Simulation summary

At the r²SCAN level, SrMg3TiN4 (space group Cm, #8) shows an average Bader volume of Sr of 17.2 Å^3, an average Bader volume of Mg of 5.3 Å^3, an average Bader volume of Ti of 8.8 Å^3 and an average Bader volume of N of 19.7 Å^3.

At the r2SCAN+U+rVV10 level, Fe2PuCl8 (space group C2/m, #12) shows an average Bader volume of Fe of 12.7 Å^3, an average Bader volume of Pu of 18.7 Å^3 and an average Bader volume of Cl of 31.3 Å^3.

At the r²SCAN level, TiNb3Ga2C2 (space group P3m1) shows an average Bader volume of Ti of 9.7 Å^3, an average Bader volume of Nb of 13.7 Å^3, an average Bader volume of Ga of 19.9 Å^3 and an average Bader volume of C of 11.6 Å^3.

According to r²SCAN, VRh3Ga2 (space group P4/mmm, #123) has an average Bader volume of V of 10.1 Å^3, an average Bader volume of Rh of 16.7 Å^3 and an average Bader volume of Ga of 10.7 Å^3.

At the r²SCAN level, Sr2Au5Al (space group I4mm, #107) shows an average Bader volume of Sr of 19.6 Å^3, an average Bader volume of Au of 30.6 Å^3 and an average Bader volume of Al of 7.6 Å^3.

At the r2SCAN+rVV10 level, Cs2La2PaS6 (space group C2/m) shows an average Bader volume of Cs of 38.8 Å^3, an average Bader volume of La of 21.6 Å^3, an average Bader volume of Pa of 20.5 Å^3 and an average Bader volume of S of 35.2 Å^3.

At the r2SCAN+rVV10 level, KSe2I4 (space group P1, #1) shows an average Bader volume of K of 22.3 Å^3, an average Bader volume of Se of 31.7 Å^3 and an average Bader volume of I of 47.8 Å^3.

According to r2SCAN+rVV10, ZnGe2Cl6 (space group C2/c, #15) has an average Bader volume of Zn of 12.7 Å^3, an average Bader volume of Ge of 18.9 Å^3 and an average Bader volume of Cl of 30.6 Å^3.

According to r2SCAN+U, CdInVF6 (space group C2, #5) has an average Bader volume of Cd of 15.2 Å^3, an average Bader volume of In of 30.2 Å^3, an average Bader volume of V of 7.9 Å^3 and an average Bader volume of F of 16.4 Å^3.

According to r2SCAN+rVV10, Mg2Ga2Se4S (space group P-3m1, #164) has an average Bader volume of Mg of 5.8 Å^3, an average Bader volume of Ga of 14.5 Å^3, an average Bader volume of Se of 32.7 Å^3 and an average Bader volume of S of 31.0 Å^3.

At the r²SCAN level, Ca3ScSe4 (space group P4/mmm, #123) shows an average Bader volume of Ca of 13.4 Å^3, an average Bader volume of Sc of 12.9 Å^3 and an average Bader volume of Se of 35.6 Å^3.

At the r²SCAN level, Pd3CuAl4 (space group R3, #146) shows an average Bader volume of Pd of 22.9 Å^3, an average Bader volume of Cu of 16.5 Å^3 and an average Bader volume of Al of 7.0 Å^3.

At the r²SCAN level, MgRuZn4 (space group Immm) shows an average Bader volume of Mg of 5.5 Å^3, an average Bader volume of Ru of 20.1 Å^3 and an average Bader volume of Zn of 14.9 Å^3.

According to r2SCAN+rVV10, C2H4LiN5O6 (space group C2/c) has an average Bader volume of Li of 3.4 Å^3, an average Bader volume of C of 5.2 Å^3, an average Bader volume of O of 16.7 Å^3, an average Bader volume of N of 10.3 Å^3 and an average Bader volume of H of 2.1 Å^3.

At the r²SCAN level, Tm2Fe3Si5 (space group P4/mnc, #128) shows an average Bader volume of Tm of 14.0 Å^3, an average Bader volume of Fe of 12.6 Å^3 and an average Bader volume of Si of 15.2 Å^3.

At the r²SCAN level, TaCrMn4 (space group F-43m) shows an average Bader volume of Ta of 16.6 Å^3, an average Bader volume of Cr of 12.9 Å^3 and an average Bader volume of Mn of 13.2 Å^3.

At the r²SCAN level, Ag5Au6Ge (space group Immm) shows an average Bader volume of Ag of 15.8 Å^3, an average Bader volume of Au of 19.1 Å^3 and an average Bader volume of Ge of 15.6 Å^3.

At the r2SCAN+U level, TiVO4 (space group P1, #1) shows an average Bader volume of Ti of 6.9 Å^3, an average Bader volume of V of 7.0 Å^3 and an average Bader volume of O of 13.4 Å^3.

According to r2SCAN+rVV10, C14H20CuN10O8 (space group P-1) has an average Bader volume of Cu of 9.7 Å^3, an average Bader volume of C of 10.2 Å^3, an average Bader volume of O of 16.7 Å^3, an average Bader volume of N of 9.8 Å^3 and an average Bader volume of H of 4.7 Å^3.

According to r2SCAN+rVV10, CuVO(SeO3)2 (space group P21/c, #14) has an average Bader volume of Cu of 9.8 Å^3, an average Bader volume of V of 7.3 Å^3, an average Bader volume of Se of 15.3 Å^3 and an average Bader volume of O of 13.6 Å^3.

According to r²SCAN, RbBS3 (space group P21/c, #14) has an average Bader volume of Rb of 29.2 Å^3, an average Bader volume of B of 3.6 Å^3 and an average Bader volume of S of 28.9 Å^3.

According to r²SCAN, Hf2Pt4Zn3 (space group C2/m) has an average Bader volume of Hf of 12.2 Å^3, an average Bader volume of Pt of 20.3 Å^3 and an average Bader volume of Zn of 12.1 Å^3.

According to r²SCAN, Ti2MnFe3 (space group P63/mmc) has an average Bader volume of Ti of 11.1 Å^3, an average Bader volume of Mn of 14.4 Å^3 and an average Bader volume of Fe of 14.8 Å^3.

According to r²SCAN, Zr2V2SnSi (space group P4mm, #99) has an average Bader volume of Zr of 16.3 Å^3, an average Bader volume of V of 13.3 Å^3, an average Bader volume of Sn of 27.0 Å^3 and an average Bader volume of Si of 22.6 Å^3.